First-principles data

Formula, System, Functional, Result
gaseous IrOF3, name: trifluorooxoiridium, ωB97X-D3(BJ), Hirshfeld atomic charge of Ir 0.70 e; Hirshfeld atomic charge of O -0.09 e; algebraically smallest Hirshfeld charge of an individual fluorine atom -0.21 e; max. Hirshfeld charge on one F atom -0.18 e
gaseous IrI(CO)2⁺, "doublet, cation of: dicarbonyliodoiridium", ωB97X-D3(BJ), Hirshfeld atomic charge of Ir 0.33 e; Hirshfeld atomic charge of I 0.25 e; least positive net Hirshfeld charge on one coordinated CO 0.20 e; highest q_Hirshfeld among the carbonyl ligands 0.22 e; Ir Hirshfeld spin population 0.54; I Hirshfeld spin population 0.42